1. NiNb3S6 [P6322], (10-10) surface, ending in Nb2S4 over NiNb2S4 and, on the other side, ending in NiNb2S4 over NiNb2S4: r2SCAN mean E_surf 1.41 J/m2, average isotropic surface stress (positive = tensile) 0.1 N/m
2. Na₂S₂O₆·2H₂O(010) [Pnma], H termination above H (out of NaH), O, Na (out of NaH) and 2 O: r2SCAN vertical relaxation of surface hydrogen (negative towards the centre of the slab) -0.08 Å